Calculated properties

Within HSE, the (001) surface of CoNi4 (I4/m) (5.2 Å film) (remark: doubtful: the cells may be in different spin or electronic states, so their differences needn't come from the stated change) is found to have a work function of 4.35 eV. Within LDA, Cl substituting for S (Cl_S) (3-fold site) in Chevrel-phase Mo6KS8 (1 in 16) is found to have a density of states within about 0.4 eV of the Fermi level of 0.561 states/eV per atom. The (100) face of Ta2HfGe2 (P4/mbm) (10.4 Å film) was studied in HSE, where its density of states within about 0.2 eV of the Fermi level equals 0.527 states/eV per atom. Within r²SCAN, Ir2Sc12Te3Se (P-6) is found to have a volume of 21.7 Å³/atom. Rb3TaSe2Po2 (Fmm2) was studied in GGA-PBEsol (remark: without LO-TO splitting), where its highest zone-center phonon equals 280 cm-1. A neutral vacancy on the Ge sublattice (V_Ge) (next to 6 Co and 3 Mn) in CoMnGe (P31m) (27-atom cell, from the pure elements) was studied in HSE (remark: doubtful: it includes the strain energy of another functional's geometry), where its formation energy equals 1.19 eV. Within HSE, a neutral vacancy on the Cd sublattice (V_Cd) (site 2 of 3) in Cd5Se3Te2 (I-4m2) (30-atom cell, from the pure elements) (remark: doubtful: it includes the strain energy of another functional's geometry) is found to have a formation energy of 4.15 eV. A neutral O interstitial in In5AlP5As (Cm) (36-atom cell) was studied in GGA-PBEsol, where its computed widest gap near the Fermi level equals 0.778 eV and its computed gap between filled and empty levels equals 0.778 eV. Br substituting for O (Br_O) (4-fold site) in orthorhombic SnCd2O4 (1 in 16) was studied in HSE, where its substitution energy equals 3.38 eV. Within GGA-PBEsol, Co substituting for Rh in ScRhTe (F-43m) (1 in 8) is found to have a substitution energy of 0.83 eV. The (010) face of Sn4InSr (Immm) (14.0 Å film) was studied in PET-OMAD-S (machine-learned potential), where its surface energy equals 0.66 J/m2. A neutral vacancy on the In sublattice (V_In) (site 4 of 6) in AlIn6P2As5 (Cm) (42-atom cell, from the pure elements) was studied in r2SCAN+D3(BJ)-ATM, where its formation energy equals 4.54 eV. Within GGA-PBEsol, Ta substituting for Pt (Ta_Pt) in Cu3Au-type Pt3Cr (1 in 24) is found to have a density of states within about 0.4 eV of the Fermi level of 1.010 states/eV per atom, a spin polarisation near the Fermi level of 53.56 %, a net spin moment of the cell of 22.17 μB and a largest spin moment on one atom of 2.837 μB. Within HSE, Se substituting for O (Se_O) (next to 1 Nb and 2 Ru) in NbRuO4 (P-42_1m) (1 in 16) (remark: doubtful: the cell isn't fully relaxed) is found to have a density of states within about 0.4 eV of the Fermi level of 0.064 states/eV per atom. ThZr2O6 (C2/m) was studied in GGA-PBEsol, where its electron effective mass equals 1.49 m_e. Zn substituting for Ga (Zn_Ga) in Al2GaBN4 (I-4) (1 in 5) was studied in GGA-PBEsol (remark: doubtful: the moment doesn't fit the electron count, so bands are partly filled on this k-mesh), where its net spin moment of the cell equals 0.852 μB and its largest spin moment on one atom equals 0.088 μB. The (11-20) face of HgCd3S2Te2 (P3m1) (8.7 Å film) was studied in BEEF-vdW, where its ionization potential equals 5.66 eV. Within PBEsol+D3(BJ), a neutral vacancy on the Au sublattice (V_Au) (site 4 of 4) in Sn4CuAu3 (P-3m1) (48-atom cell) is found to have a density of states within about 0.4 eV of the Fermi level of 0.371 states/eV per atom. Within GGA-PBEsol, Ge substituting for Sb in Ti6CSb (R-3) (1 in 4) is found to have a density of states within about 0.4 eV of the Fermi level of 0.886 states/eV per atom. Within PET-OMAD-S (machine-learned potential), Sr2RbCsSb2 (P4mm) is found to have an elastic Debye temperature of 120.3 K. Ag3Pt2Sc2Hf (Amm2) was studied in r²SCAN, where its mean distance from Hf to its 12 nearest neighbours equals 2.999 Å. Within r²SCAN, Co substituting for Ni (Co_Ni) in Heusler Ni2LiGe (1 in 16) is found to have a lattice constant a of 5.612 Å, a mean distance from the doped site to its 8 nearest neighbours of 2.422 Å and a change in volume per atom of -0.262 %. HfTiTeS2Se (P1) was studied in rev-vdW-DF2, where its formation energy equals -1.27 eV/atom. The (100) face of Ca2AsH (P4/nmm) (6.5 Å film) was studied in GW (G0W0 from r2SCAN), where its computed smallest direct gap equals 3.004 eV. Within GGA-PBEsol, Sn2Pd6Te (P-62m) is found to have a density of states within about 0.4 eV of the Fermi level of 0.347 states/eV per atom. MgHg4STe4 (Imm2) was studied in PET-OMat-S (machine-learned potential), where its formation energy equals -0.33 eV/atom. Within WC, a neutral vacancy on the Br sublattice (V_Br) (next to 1 Ca and 2 Pb) in a sheet of Pb2CaBr6 (27-atom cell) (remark: doubtful) is found to have an electron affinity of 4.41 eV. Ca5As4P4 (C2/m) was studied in r2SCAN+D3(BJ), where its hole mass (harmonic mean over directions) equals 0.570 m_e. Within GGA-PBEsol, a neutral Al antisite on the Ir site (Al_Ir) in Al5Cu3Ir2 (C2/m) (30-atom cell) is found to have a density of states within about 0.4 eV of the Fermi level of 0.275 states/eV per atom. A neutral vacancy on the Cd sublattice (V_Cd) (site 3 of 3) in ZnCd3S4 (Cc) (32-atom cell) was studied in r²SCAN, where its mean outward shift of the defect site's first shell of neighbours equals 0.038 Å and its largest shift of a host atom equals 0.279 Å. The (001) face of FeSc4Te (C2/c) (7.6 Å film) was studied in optPBE-vdW, where its work function equals 3.29 eV. Within GAM, Mo substituting for Fe in ScFeC2 (P4/nmm) (1 in 8) (remark: doubtful: it includes the strain energy of another functional's geometry) is found to have a substitution energy of 1.25 eV.